Simulation summary

tetragonal BeZnSn2As4 in I-4, (100) slab, film 14.3 angstroms in thickness
functional: DFT-HSE06
calculated E_gap: 1.49 eV

rhombohedral Ag2PbMnCl6 in R-3, (11-20) slab, film 13.3 angstroms in thickness
functional: DFT-HSE06
calculated E_gap: 4.16 eV

AuGaBrI3 in P1, sheet, 2 layers
functional: TASK
calculated E_gap: 2.56 eV

SrH4N2 in I41/amd, (110) surface, 7.7 Å film
functional: DFT (LDA)
calculated E_gap: 2.50 eV